Simulation summary

According to r²SCAN+SOC, MoNb5N6 (P-6m2) has a theoretical VBM–CBM gap of 0.0 eV.
At the DFT-HSE06 level, RhAg4 (I4/m, tetragonal) (-2.4% uniaxial strain along [001]) shows a density of states N(E) averaged over approximately EF ± 0.2 eV of 0.283 states/eV per atom, an energy difference ΔE with respect to the unstrained lattice of 1.591 meV atom⁻¹ and a uniaxial tensile stress (negative in compression) of -1.247 GPa.
At the DFT-r2SCAN level, dinickel silicide (P4/nmm, tetragonal) shows a ρ(300 K) of 17 micro-ohm cm. Experiment gives Ni2Si (orthorhombic, Pnma) a resistivity of 25 μΩ cm (approximate).
According to DFT-r2SCAN, Rb2Au2SeS3 (Amm2, orthorhombic) has a D_calc of 5.562 g/cc, an avg. NN distance rNN of 2.653 Å, a length of lattice vector a of 3.586 Å, a lattice constant b of 11.20 Å, a unit-cell parameter c of 11.00 Å and an average bond length from S to its 2 closest atoms of 2.378 Å.
At the PET-OMAD-S (machine-learned potential) level, ScGa4AlSb6 (P3m1, trigonal) shows an average volume per atom of 30 A^3/atom.
According to r²SCAN+rVV10, HfSeTe (P3m1, trigonal) (at 1.5 GPa) has a ΔV/V0 of -4.514 %.
At the MS-B86bl level, RbK2WS4 (I-42m, tetragonal) (remark: doubtful: the cell and its end members may not have kept one structure) shows a formation energy referenced to the I-43m phases of K3WS4 and Rb3WS4 of 0.783 meV atom⁻¹.
At the PET-OMat-S (machine-learned potential) level, CrRh5 (Cmmm, orthorhombic) shows a formation energy of -0.1 eV per atom.